First-principles data

r2SCAN gives Fr2RbBiH3F3 in No. 42 (remark: doubtful: the cell and its end members may not have kept one structure) a mixing energy relative to Fr2RbBiF6 and Fr2RbBiH6 in the Fm-3m structure of 7.742 meV per atom.
GFN1-xTB (tight binding) gives Sn4Si3C in P3m1 (+1.5% biaxial strain in the (0001) plane) (remark: without LO-TO splitting) a highest-frequency Γ mode without LO–TO splitting of 543 cm-1.
HSEsol predicts that NiPtSn2 in No. 164 (remark: without LO-TO splitting) has a highest-frequency Γ mode without LO–TO splitting of 254 cm-1.
HSE06 predicts that Li3VTe4 in No. 215 has a calculated band-gap energy of 1.84 eV.
r2SCAN+D3(BJ) gives GeSe2 in R-3m (on the lattice of HfSe2) an average DOS within approximately ±0.2 eV of the Fermi level of 0.244 states/eV per atom and an average band velocity magnitude at E_F of 2.355 10⁵ m/s.
PBEsol gives KNaHfF6 in No. 149 (remark: doubtful: two programs disagree under PBEsol) a formation energy from the elements of -3.40 eV per atom.
optB88-vdW gives NaGeAs in R3m a V/N of 23.7 Å3/atom.
mBEEF gives ScPt2In in No. 63 a calculated band-gap energy of 0.00 eV.
PBEsol gives B2 TiAl in Pm-3m an average DOS within approximately ±0.2 eV of the Fermi level of 1.163 states/eV per atom and an average band velocity magnitude at E_F of 2.722 10⁵ m/s.
HSE06 predicts that MgZn2SSe2 in No. 71 has a calculated smallest valence-to-conduction band gap at the same k-point of 0.945 eV.
r2SCAN predicts that Lu6AlGaN2 in No. 225 (with the lattice vectors of Sc6AlGaN2) has a softest optical mode frequency at q = 0 (negative if unstable) of 36.13 cm-1.
PET-OMat-S (machine-learned potential) gives NdNi4Ag in F-43m a softest optical mode frequency at q = 0 (negative if unstable) of 109.7 cm-1.
HSEsol gives BaHfAs2O8 in No. 12 (pressurized to 16 GPa) a calculated band-gap energy of 5.62 eV.
HSE06 gives wurtzite BeTe ((11-20) in-plane biaxial strain of +0.75%) a calculated band-gap energy of 2.86 eV. Experiment gives unstrained BeTe (F-43m) a band gap of 2.8 eV (indirect).
PBEsol predicts that Al3AsSb2 in No. 156 ((0001) in-plane biaxial strain of -0.8%) has a softest optical mode frequency at q = 0 (negative if unstable) of 44.05 cm-1, an average lattice thermal conductivity at 300 K of 27.75 W m-1 K-1, a κ_L (⊥ c, 300 K) of 29.25 W m-1 K-1, a c-axis κ_lat at 300 K of 24.75 W m-1 K-1 and an average κ_L at 300 K (isotopically pure) of 28.16 W m-1 K-1.
PET-OMat-S (machine-learned potential) predicts that Cs2VI3F in No. 71 (uniaxial strain ∥ [010]: +2%) has a strain energy E_s of 1.436 meV per atom and a uniaxial stress (+ tensile, − compressive) of 0.593 GPa.